DFT results

free-standing (001) slab of monoclinic (P21/c) HfO2 with 4 cation layers, with 2 H2O taken up on each face per 26 Å² cell | r²SCAN+rVV10 (remark: not checked against measurements) | change from the bulk in the spacing between cation layers 1 and 2 (counted from the surface, mean of both faces) 1.1 % | change from the bulk in the spacing between cation layers 2 and 3 (counted from the surface, mean of both faces) 0.2 %
free-standing (111) slab of monoclinic (P21/c) Hf0.5Zr0.5O2 with 5 cation layers, Hf and Zr in alternate planes, with 5 H2O taken up on each face per 49 Å² cell | r²SCAN+rVV10 (remark: not checked against measurements; some molecules are loosely bound and turn easily; sensitive to the arrangement of H) | change from the bulk in the spacing between cation layers 1 and 2 (counted from the face with the higher vacuum level) 0.1 % | change from the bulk in the spacing between cation layers 2 and 3 (counted from the face with the higher vacuum level) 0.2 % | change from the bulk in the spacing between cation layers 3 and 4 (counted from the face with the higher vacuum level) 0.2 % | change from the bulk in the spacing between cation layers 4 and 5 (counted from the face with the higher vacuum level) 0.1 %